We ran BEEF-vdW on Co₃Ag₂Cu in C2/m and found that its volume is 13.9 Å³ per atom. When Pd₄InGaAl₄ in C2/m (at p = 3 GPa) is calculated with HISS, the density of states within about 0.2 eV of the Fermi level is 0.201 states/eV per atom.